Calculated properties

Calculations on Ge6Si5C3 (space group Cm) with DFT (PBEsol) yield an electronic DOS in a window of about ±0.4 eV centered on the Fermi energy of 0.093 states/eV per atom.

With DFT (PBEsol), we obtain for TiCoSi (space group Pnma) (at 2 gigapascals) an electronic DOS in a window of about ±0.4 eV centered on the Fermi energy of 0.761 states/eV per atom.

With HISS, we obtain for Ta2MoAl7Co (space group Cm) an electronic DOS in a window of about ±0.4 eV centered on the Fermi energy of 0.269 states/eV per atom.

Calculations on Pt2Ni3IrAl6 (space group Amm2) with WC yield an electronic DOS in a window of about ±0.4 eV centered on the Fermi energy of 0.407 states/eV per atom.

Calculations on Ti2Si2O7 (space group C2/m) with DFT (PBEsol) yield an electronic DOS in a window of about ±0.4 eV centered on the Fermi energy of 0.472 states/eV per atom, a spin polarization near the Fermi level of 72.25 % and a largest local spin magnetic moment μ_spin of 0.761 μB.

With r2SCAN meta-GGA, we obtain for Ni3Pt5Si4 (space group I-42m) (ordered I-42m structure with 75% unlike-atom pairs) an electronic DOS in a window of about ±0.4 eV centered on the Fermi energy of 0.380 states/eV per atom.

With r2SCAN meta-GGA, we obtain for AlMo (space group R-3m) an electronic DOS in a window of about ±0.4 eV centered on the Fermi energy of 0.612 states/eV per atom and an E − E(C2/m) of 152.8 meV/atom.

Calculations on HfNi6Ge6 (space group P6/mmm) (-0.75% biaxial strain in the (0001) plane) with DFT (PBEsol) yield an electronic DOS in a window of about ±0.4 eV centered on the Fermi energy of 0.584 states/eV per atom, a strain energy of 1.663 meV/atom and an average in-plane normal stress (+ tensile, − compressive) of -2.516 GPa.

Calculations on CoNi5S8 (space group F-43m) (uniaxial strain ε = +2.4% along [110]) with optPBE-vdW yield an electronic DOS in a window of about ±0.4 eV centered on the Fermi energy of 0.601 states/eV per atom.

Calculations on BaPtTeS6 (space group P-31m) with MS2 yield an electronic DOS in a window of about ±0.4 eV centered on the Fermi energy of 0.628 states/eV per atom.

Calculations on Mo2Co5NiAl4 (space group I4/mmm) with DFT (PBEsol) yield an electronic DOS in a window of about ±0.4 eV centered on the Fermi energy of 0.656 states/eV per atom, a Voigt–Reuss–Hill shear modulus of 113.1 GPa, an E_Hill of 289.2 GPa, a C11 of 361.2 GPa, a C12 of 123.7 GPa and a C13 of 182.9 GPa.

Calculations on TiSn2NbSe8 (space group P3m1) (lattice fixed to that of TiSn2NbS8) with HSE06+D3(BJ) yield an electronic DOS in a window of about ±0.4 eV centered on the Fermi energy of 0.193 states/eV per atom.